DFT results

CCSD(T)//ωB97X-D3(BJ) run on gas-phase ion-pair formation e⁻ + Rh(allyl)2 → Rh(allyl)⁺ + allyl⁻ + e⁻ (remark: not checked against measurements) finished: thermochemical onset at 0 K = 9.21 eV
r2SCAN on r2SCAN+rVV10 geometries run on gaseous gallium trifluoride (GaF3), Ga atom (bonded to 3 F), free molecule finished: initial-state Bader charge of Ga (no core hole) = 2.03 e, Q_Bader of Ga (final state, incl. core-hole charge) = 2.50 e
B3LYP-D4/C-PCM with 12 explicit outer waters run on aqueous species TiCl2(H2O)4⁺, oct., spin mult. 2 finished: mean length of the Ti–Cl bonds = 2.389 angstrom, mean Ti–O(water) bond distance = 2.105 angstrom, total number of HBs donated to the outer solvating waters = 8, number of H-bonds accepted from outer-shell waters = 3
r2SCAN+rVV10 run on 1,2,4-triazole adsorbed on bare Co(0001), adsorbed without dissociation, 1.19/nm² finished: shortest bond length between an N atom of the adsorbate and an Co atom of the surface = 2.01 angstrom, largest change in C-N bond length on adsorption = -0.013 angstrom, largest change in N-H bond length on adsorption = 0.013 angstrom, largest N-N bond length change, adsorbed minus free molecule = 0.004 angstrom
RPBE//r2SCAN+rVV10 run on otherwise H-saturated Si(001)(2×1) containing rebonded SB steps, reaction Si2H6(g) → Si2H5* + H* (dissociative adsorption; Si2H5 goes to the Ge atom and H to the Si atom) at two neighbouring rebonded atoms at a step's foot (bare Si and bare Ge), surface supercell of 4.73 nm² (remark: r2SCAN+rVV10 missed its lab check on barriers) finished: activation barrier relative to the adsorbed state = -0.04 eV, E_TS relative to separated reactants = -0.03 eV, reverse reaction barrier = 1.68 eV, overall energy barrier (largest rise from any state to a later one) = 0.01 eV
DD-PBE0 on HSE06 geometries run on sinoite (disilicon dinitride oxide), Cu incorporated on the Si sublattice (Cu_Si), charge -2, spin 1/2, about C1 symmetry, nucleus: Si with 1 O at 1.63 Å and 3 N at 1.65 to 1.74 Å, 2.98 Å from the atom with the most spin finished: ∫(ρ↑ − ρ↓) dV over the atom's Voronoi cell = 0.002 electrons
r2SCAN on r2SCAN+rVV10 geometries run on bare TiN(100) surface, Cl atom (bonded to Si, and to Ti of the surface) of intact adsorbed SiMe3Cl, coverage = 0.86/nm2 (remark: at best metastable, as a reacted form is lower) finished: initial-state Bader charge of Cl (no core hole) = -0.79 e
r2SCAN+rVV10 run on amorphous Al2O3 bearing 7.2 OH per nm², with adsorbed MoCl5, adsorbed without dissociation, 0.90/nm² (remark: not checked against measurements; one small patch, and a learned potential made the glass; the surface is metastable, as it has a lower form) finished: E_slab+ads − E_slab − E_ads,free = -1.96 eV
HSE06 on r2SCAN+rVV10 geometries run on tetragonal (P42/nmc) HfO2 with Y on 6.25% of the cation sites, Ce on 3.12% of the cation sites and compensating vacancies on 1.56% of the O sites, stress-free, one quasi-random Hf29Y2CeO63 cell (remark: the same calculation in r2SCAN+rVV10 missed its lab check) finished: energy difference from the polar Pca2_1 phase, E − E(Pca2_1) = 31.9 meV per formula unit
DFT (r2SCAN) run on low quartz (silica), O–O complex (O_i–O_i), charge 0, C1 symmetry, local vibrational mode: the only one, mainly a stretch of O-O finished: KE(O)/KE(mode) for one of the defect's two O atoms = 0.50, fractional contribution to the mode's kinetic energy from the defect's other oxygen atom = 0.50, inclination to the c axis of the motion of one atom of the defect's oxygen pair = 50 degrees
rev-vdW-DF2//r2SCAN+rVV10 run on F-terminated Si(111) with one F per top-layer Si atom, etch step (*Si)SiF3 → *SiF + SiF2(g) (SiF2 leaving; once the site has reacted with 2 F2), cell area 1.15 nm² (remark: r2SCAN+rVV10 missed its lab check on desorption; an adsorbed atom starts beneath the surface) finished: reaction energy including product desorption = 1.54 eV, desorption energy (E_des) of the gas-phase product = 0.35 eV
hybrid DFT (HSE06) run on Zn-doped wurtzite AlN with 12.5% cation substitution and compensating N vacancies on 4.17% of N sites, stress-free, Al42Zn6N46 SQS supercell, one configuration (remark: the same calculation in r2SCAN+rVV10 missed its lab check) finished: ε_∞ perpendicular to c = 4.28, ε_∞,∥ = 4.49
transition-state theory on r2SCAN+rVV10 run on clean W(110), reaction Hf(MeCp)2Me(OMe) → Hf(MeCp)2(OMe)* + Me* (Hf(MeCp)2Me(OMe) = methoxo(methyl)bis(methylcyclopentadienyl)hafnium) at a full inhibitor layer of ethanol (bound by EtOH → C2H5O* + ½ H2; 6.7 per nm²), less one molecule per cell,, 1.48 nm² slab cell, gas phase at 10 Pa (remark: not checked against measurements; a product has no bond to the surface, and might desorb; an unconfirmed saddle; the reference layer relaxed to a lower form; with estimated vibrations) finished: log10 of net reaction events per site per second at 150 °C, disregarding competing reactions = -21.9, log10 of net reaction events per site per second at 250 °C, disregarding competing reactions = -18.7, log10 of net reaction events per site per second at 350 °C, disregarding competing reactions = -16.7
r2SCAN+rVV10 run on amorphous MgSiO3, reaction Mg-O + H2O → Mg-OH + H-O of one molecule with one Mg-O bond, at one 1.91 Å bond picked for a low transition state, with the attacked Mg bonded to 5 O, and the leaving O to 1 Si and 2 Mg at angles of 88° and 170° to the bond, in the product (remark: a learned potential made the glass; other bonds change too; the attacked bond doesn't fully break) finished: net Bader charge of the magnesium atom under attack = 1.72 e, Bader charge q(O) of the leaving atom = -1.54 e, q_Bader(O of the molecule) = -1.43 e, Bader effective charge of the H atom that undergoes transfer = 0.67 e
DFT-PBEsol run on wurtzite AlN with B on 25% of the cation sites, with the dopants filling adjacent basal planes in turn, stress-free, Al36B12N48 cell, uniform polarization reversal through the layered hexagonal structure (remark: not checked against measurements) finished: barrier height for polarization switching = 503.7 meV per formula unit, total energy change on polarization reversal with the dopant configuration frozen = -0.1 meV per formula unit
LAK with a full core hole on r2SCAN geometries run on amorphous Ga2O3, O atom (neighbours Ga at 1.87 Å (which has 4 O), Ga at 1.88 Å (5 O), Ga at 1.89 Å (4 O); 2.4 Å from the defect) at an O vacancy (charge 0; the missing O was bonded to 4 Ga; nearest metals Ga at 1.5 Å, Ga at 1.8 Å, Ga at 2.3 Å, Ga at 2.3 Å and Ga at 3.4 Å), broadening = 1 eV, energy calibrated to expt. ZnO peak (remark: such values missed their lab check; a learned potential made the glass) finished: O K-edge absorption threshold (taken at a cross-section of 0.25 Mb) = 532.95 eV, center of mass of the O K-edge XAS spectrum between 528 and 548 eV = 539.01 eV, location of the 1st of 3 maxima in the O K-edge absorption cross-section = 534.4 eV, O K-edge absorption peak energy (2nd of 3 peaks) = 536.5 eV, energy position of peak 3 of 3 in the O K-edge absorption spectrum = 544.4 eV
rev-vdW-DF2 run on reaction of gaseous WCl6 with 5/2 Si2H6(g) to give solid WSi2, 3 SiCl2(g) and 15/2 H2(g) (remark: this method missed its lab check, putting depositions too far uphill) finished: electronic energy of reaction = -0.95 eV, Gibbs reaction energy at 200 °C, all gases at 1 bar each = -5.45 eV, Gibbs reaction energy at 300 °C, all gases at 1 bar each = -6.30 eV, Gibbs reaction energy at 400 °C, all gases at 1 bar each = -7.14 eV
harmonic transition-state theory on optB88-vdW//rev-vdW-DF2 run on the reaction AlH(N(CH3)3)* → Al(N(CH3)3)* + H* on Al/Sc-terminated Al3Sc(111) (remark: the same calculation in rev-vdW-DF2 missed its lab check on barriers) finished: log10(k_f/s⁻¹) at 200 °C = 10.1, log10(k_f/s⁻¹) at 300 °C = 10.6, log10(k_f/s⁻¹) at 400 °C = 11.0, log10 of the reverse reaction rate per site in s⁻¹ at unit coverages and 300 °C = 8.1
DFT-PBEsol run on Ru (space group P63/mmc), solute Mo on the (0001) surface, unreconstructed, with the A step (close-packed, with a square microfacet), on the vicinal (01-19) surface with terraces 10.5 Å wide on average, between A and B steps in turn, one Mo per 8.1 Å of step, with Mo as an adatom on the terrace, in an hcp hollow finished: μ(Mo) = 0.0 Bohr magnetons
optB88-vdW//rev-vdW-DF2 run on reaction Ti(C6H6)2* → Ti(cyclo[CCHCHCHCHCH])(C6H6)* + H* on Si-terminated C54-TiSi2(111) (remark: this method puts whole depositions too far uphill) finished: reaction energy for separately adsorbed reactants and products = -0.54 eV
LC-ωPBE-D3(BJ)/SMD//B3LYP-D4 run on aqueous-phase rupture of the Zr–N linkage in ZrF3-NHZr(OH)3, a molecular model of surface-oxidised zirconium nitride, by HF together with H3O⁺, extra explicit H2O: 3, etchant: 1 mol/L, preassociated, pathway: metal binds incoming ligand first (remark: this method missed its lab check; includes the metal's uptake of water; the metal may hold too few waters; forms with a further bridge, which can be much lower, were left out) finished: ΔG(separated reactants → reactant complex) at 25 °C = -205.3 kJ mol⁻¹, ΔG‡(TS1) vs. separated reactants (Zr–F formation, 25 °C) = -174.4 kJ mol⁻¹, G(intermediate) − G(separated reactants) at 25 °C (bond intact, new non-aqua ligand on the metal) = -241.3 kJ mol⁻¹, Gibbs free energy of TS2 (Zr–N bond cleavage with H transfer) relative to the separated reactants at 25 °C = -174.9 kJ mol⁻¹, Gibbs energy ΔG of the post-reactive complex relative to the reactants at infinite separation (25 °C) = -279.6 kJ mol⁻¹
scalar-relativistic CCSD(T) run on Cd–Ba pair (neutral atoms, isolated), lowest-lying state found, measured from the free-atom dissociation limit (remark: not checked against measurements) finished: pair potential V(r) at r = 3 Å = 0.721 eV
optB86b-vdW run on bilayer of H-MoSTe (Te-Mo-S from the bottom) on MoSe2 midway between AbA BaB and AbA CbC stacking, stacking written from the bottom layer up, anion sites capitalized, lattice mismatch fully accommodated by strain (remark: not checked against measurements; sensitive to the choice of valence shells) finished: energy measured from that of the AbA BaB registry = 32.70 meV per unit cell, interlayer gap Δz between the interfacial atomic planes = 3.515 angstrom
DFT (LDA) run on rutile TiO2 with 4 Ti replaced by Ge in a supercell of 8 formula units, SQS, no configurational averaging, zero stress, space group: Cm, axes: ideal rutile cell, a ≤ b (remark: not checked against measurements) finished: a-axis lattice constant = 4.472 angstrom, b = 4.472 angstrom, unit-cell dimension c = 2.899 angstrom, V_f.u. = 28.99 Å³, maximum absolute deviation of the lattice angles α, β, γ from 90° = 0.2 degrees